Calculated properties

## SiO$_{2}$/Si(001) structure after nitridation, N atom (bonded to 3 Si at 1.72 to 1.76 Å; 2.7 Å from the defect's centre; 0.3 Å into the amorphous SiO2 from the interface) at a regular Si-Si bond with added NH (charge 0; 0.8 Å into the Si from the interface) in a stack
r2SCAN ΔSCF on HSE06 geometries results
remark: atoms' shifts narrowly missed their lab check; one small model of the interface
Si-VBM-referenced N 1s binding energy E$_{b}$ with single-line calibration to experiment: 397.25 eV

## 2×1 reconstruction of the clean Ge(001) surface, reaction H2S(g) → SH* + H* (dissociative adsorption) at the two atoms of one dimer (bare Ge and bare Ge), surface cell area 2.56 nm²
HSE06-D3(BJ)//r2SCAN+rVV10 results
remark: not checked against measurements
E$_{ads}$ of the unreacted molecule (negative = bound): -0.83 eV
E$_{rxn}$ (product vs. separated reactants): -1.73 eV

## α-cristobalite SiO$_{2}$(101) at a hydroxyl coverage of 4.9 nm⁻² (one OH per silanol Si), reaction O-H* + GaCl3 → O-GaCl2* + HCl (first ligand exchange), 1.63 nm² surface cell
r2SCAN+rVV10 results
equilibrium length of the product's newly created Ga-O bond: 1.79 Å

## 4H-SiC (space group P63mc), B on C's site next to Mg on Si's site, on the quasi-cubic site of C and the quasi-cubic site of Si, net spin 2 μB at charge +1 and 1 μB at charge 0, in a metastable form at charge 0
DFT-r2SCAN results
remark: one charge is never the lowest (negative U)
generalized coordinate change ΔQ, charge states +1/0: 0.98 amu^½ Å
maximum ionic displacement between the +1 and 0 charge states: 0.09 Å

## β-Si3N4(0001) with 6.0 F and 6.0 NH per nm², etch step (*N)SiF3 + HCl(g) → *NH + SiClF3(g) (HCl breaking the last Si-N back bond; once the site has reacted with 2 HF), 1.50 nm² cell
r2SCAN+rVV10 results
dipole moment change Δμ$_{z}$ per cell (z pointing out of the surface, after minus before the step, any volatile product removed): 0.26 e Å

## interstitial H in loosely packed, low-density amorphous InGaZnO$_{4}$ (5.24 g/cm³), N = 168 atoms, sample 6
r2SCAN + transition-state theory results
remark: a learned potential made the glass; not checked against measurements
H/D diffusivity ratio, D$_{H}$/D$_{D}$, at 100 °C: 3.4
H/D diffusivity ratio, D$_{H}$/D$_{D}$, at 200 °C: 2.5

## reaction Co(iPr-dad)2(g) + AlH(CH3)2(g) → CoAl(s) + 14/3 CH3CCH(g) + 4 HCN(g) + 49/6 H2(g), iPr-dad: 1,4-diisopropyl-1,4-diazabutadiene
rev-vdW-DF2 results
remark: this method missed its lab check, putting depositions too far uphill
electronic reaction energy ΔE$_{r}$: 16.38 eV
reaction free energy ΔG(T = 200 °C, p$_{i}$ = 1 bar for each gas): 3.82 eV
reaction free energy ΔG(T = 300 °C, p$_{i}$ = 1 bar for each gas): 1.67 eV
reaction free energy ΔG(T = 400 °C, p$_{i}$ = 1 bar for each gas): -0.49 eV

## cubic zinc sulfide, (Na$_{Zn}$ + Cl$_{S}$) complex, charge 0, atom: Cl with 3 Zn at 2.50 Å and 1 Na at 2.55 Å, part of the defect
PBEsol ΔSCF on r2SCAN geometries results
remark: such values missed their lab check, which had only other elements
Cl 2p core-level shift with respect to Cl_S in the +1 charge state: -0.38 eV

## hafnium silicate (HfSiO$_{4}$) (space group #141), (B$_{Si}$ + Al$_{Si}$) complex, charge -1, spin 1/2, about Cs symmetry, nucleus: Hf with 8 O at 2.08 to 2.36 Å, 2.36 Å from the atom with the most spin
DD-PBE0 on HSE06 geometries results
Voronoi atomic spin population ρ: -0.009 electrons

## atomic B on the Ir(100) surface, 1.7 B atoms/nm², most stable site
rev-vdW-DF2 results
remark: this method missed its lab check on pure metals; the real surface reconstructs, unlike this one
reaction energy ΔE of BH$_{3}$(g) → B(ads) + 3/2 H$_{2}$(g) (ΔE < 0 exothermic): -2.47 eV

## hydroxylated monoclinic HfO$_{2}$(001) surface (7.6 bridging OH/nm²), Cl atom (in ClHf; bonded to Hf) of the adsorbed product of the step O-H* + (O)2HfCl2* → (O)3HfCl* + HCl (earlier: HfCl4 binds at O-H and loses Cl as HCl, then the grafted group loses Cl as HCl to another O-H), adsorbed at an areal density of 0.95/nm²
PBEsol ΔSCF on r2SCAN+rVV10 geometries results
remark: not checked against measurements; the product may have lower forms
Cl 2p3/2 binding energy shift relative to Cl bonded to Hf in gas-phase HfCl$_{4}$: -2.57 eV

## reaction 9/2 [Cu(iPr-amd)]2(g) + 9 [Al(CH3)2Cl]2(g) → Cu9Al4(s) + 9 Al(iPr-amd)Cl2(g) + 5 Al(CH3)3(g) + 21 CH3(g), iPr-amd: N,N'-diisopropylacetamidinate
ωB97M(2) with measured sublimation enthalpies and rev-vdW-DF2's formation energy of the solid results
remark: the same calculation in ωB97M-V missed its lab check
ΔH(298 K) of reaction: 30.85 eV

## gaseous ZnCl(NC4H8), name: chloro(pyrrolidino)zinc
binary-encounter-Bethe (BEB) theory on G0W0 levels//ωB97X-D3(BJ) results
remark: not checked against measurements
10 eV total electron ionisation (EI) cross-section: 0.281 Å²
12 eV total electron ionisation (EI) cross-section: 0.743 Å²
15 eV total electron ionisation (EI) cross-section: 2.95 Å²
20 eV total electron ionisation (EI) cross-section: 7.02 Å²
30 eV total electron ionisation (EI) cross-section: 13.0 Å²
50 eV total electron ionisation (EI) cross-section: 18.0 Å²

## amorphous oxide of Ga and Zn in the atomic ratio 1:2, Zn atom (with a share of the trapped electrons; neighbours O at 1.95, 1.95 and 2.02 Å; nearest metal Ga at 2.51 Å; 1.42 Å from the defect) at an O vacancy (charge 0; the missing O was bonded to 1 Ga and 3 Zn; nearest metals Zn at 1.4 Å, Ga at 1.7 Å, Zn at 1.9 Å, Zn at 2.4 Å and Zn at 3.4 Å)
DFT-r2SCAN results
remark: a learned potential made the glass
change in atomic-sphere s occupancy Δn$_{s}$ (same atom, with the defect minus without): 0.05

## acid-mediated (H$_{3}$O⁺) hydrolytic rupture of the Ge–O bond in the oxidized-SiGe model compound Ge(OH)$_{3}$-OSiH$_{3}$ in water, no explicit water beyond the model, etchant concentration 1 mol·L⁻¹, associative mechanism
r2SCAN-D4/SMD//B3LYP-D4 results
remark: this method missed its lab check; the change with temperature is unreliable; with so few waters the barrier may be far off
log10 of the Eyring rate constant per bond (s⁻¹) at 80 °C and 1 M etchant: 3.9
log10 of the Eyring rate constant per bond (s⁻¹) at 160 °C and 1 M etchant: 4.3

## In-Ga-Zn oxide (amorphous, 1:4:1 metal atomic ratio), In atom (neighbours O at 2.03, 2.12, 2.12, 2.25 and 2.31 Å; nearest metal Ga at 2.99 Å; 2.46 Å from the defect) at an O vacancy (charge +2; the missing O was bonded to 3 In and 1 Ga; nearest metals In at 2.4 Å, In at 2.5 Å, In at 2.5 Å, Ga at 2.5 Å and Ga at 3.2 Å)
LAK on r2SCAN geometries results
remark: such values missed their lab check, which had only other elements; a learned potential made the glass; includes a lasting rearrangement of the glass
¹¹⁵In quadrupolar coupling constant C_Q: 269 MHz
EFG asymmetry parameter η: 0.38